DFT results

Crystal  Space group  System  Method  Remark  Result  experiment
HgC4F6  P-1, #2  -  optB86b-vdW  -  computed electronic band gap 3.6 eV  -
Ba2Ta15O32  R-3, #148  -  r²SCAN  -  spin polarization of the current (negative for minority spin) 0.00 %; ħω_p (minimum over directions) 0.58 eV; largest principal plasma frequency 0.59 eV; bulk resistivity times mean free path, ρ_0λ 119.9 10⁻¹⁶ Ω m²; ρ_0λ along the optimal transport axis 119.8 10⁻¹⁶ Ω m²; worst-axis ρλ product 120.1 10⁻¹⁶ Ω m²  -
CaPdBi2  P4/nmm, #129  -  r²SCAN  -  total magnetic moment per atom 0.0 μ_B/atom  -
LaPaS4  R-3m, #166  -  r2SCANh  -  clamped-ion dielectric permittivity ε(∞) 7.96; minimum optical phonon frequency at q = 0 74 cm⁻¹; wavenumber of the highest vibrational mode at the Brillouin zone center with TO–LO splitting 344 cm⁻¹  -
Tc3Co  P63/mmc, #194  -  r²SCAN  the magnetic order is undecided  total magnetic moment per atom 0.2 μ_B/atom  -
Sr3Ag2O6  I4/mmm, #139  -  HSE06  the magnetic order is undecided  largest atomic magnetic moment 0.57 μB; saturation magnetisation μ_0M_s 0.00 T; energy gain of the FM state over the most stable alternative spin configuration -53 meV per magnetic atom  -
Sc3Zr5N8  R-3m  -  linear response in r2SCAN  -  electron-phonon coupling constant λ 0.61  -
ordered Mg0.5Cd0.5Te  P-4m2, #115  temperature: 300  HSE06  -  largest principal value of the lattice thermal conductivity tensor at room temperature (HSE06, phonon BTE) 6.69 W m-1 K-1; average isotopically pure lattice thermal conductivity at room temperature (BTE, HSE06) 6.53 W m-1 K-1; relative contribution of four-phonon processes to the scattering of heat-carrying modes at room temperature, from the Boltzmann transport equation with HSE06 20.2 %; thermal-conductivity-weighted median phonon mean free path at room temperature from HSE06 BTE calculations 112.5 nm; phonon thermal conductivity along a at room temperature from the BTE with HSE06 force constants 6.69 W m-1 K-1; BTE-calculated LTC along the b axis at room temperature using HSE06 6.69 W m-1 K-1  -
CoGe2(201)  Cmce, #64  spin polarization neglected  r²SCAN  -  E_vac − E_F 4.8 eV  -
Zr3AlO  Cmcm  (010) surface  r²SCAN  -  E_vac − E_F 3.4 eV  -
BaGe4O9  P321, #150  -  Boltzmann equation in the hybrid HSE06  -  mean frequency-normalised phonon linewidth at room temperature from HSE06 Boltzmann transport 1.40 %  -
Ti2TaSn  Cmcm  -  r²SCAN  -  mean atomic volume 18 Å³/atom  -
Sc6SiS5  C2/m, #12  -  r²SCAN  -  density 3.48 g/cm^3; decomposition energy ΔE_d (compound minus competing phases) 3 meV per atom; cohesive energy 5.55 eV per atom; density of states at the Fermi level 0.42 per eV per atom  -
Zn5TeSe4  I-4  -  r²SCAN  -  shear elastic modulus 29 GPa; tensile modulus 75 GPa  -
NaSmS2  R-3m, #166  -  r²SCAN  -  lattice thermal conductivity along the a axis at room temperature from the Boltzmann transport equation with r2SCAN 4.49 W m-1 K-1; lattice contribution to the thermal conductivity along b at room temperature (Boltzmann transport, r2SCAN meta-GGA) 4.49 W m-1 K-1; c-axis phonon thermal conductivity κ_ph at room temperature (Boltzmann transport equation, r²SCAN meta-GGA) 1.88 W m-1 K-1; thermal-conductivity-weighted median phonon mean free path at room temperature from r2SCAN BTE calculations 19.1 nm; Tr(κ_L)/3 of the isotopically pure material at room temperature (BTE, r2SCAN functional) 3.71 W m-1 K-1; four-phonon scattering fraction for heat-carrying modes at room temperature from the Boltzmann transport equation with r2SCAN 10.0 %  -
chalcopyrite AgAlSe2  I-42d, #122  -  r2SCAN+rVV10  -  density 5.01 g/cm^3; decomposition energy ΔE_d (compound minus competing phases) -39 meV per atom; cohesive energy 3.79 eV per atom  density 5.07 g/cm³ (chalcopyrite, X-ray)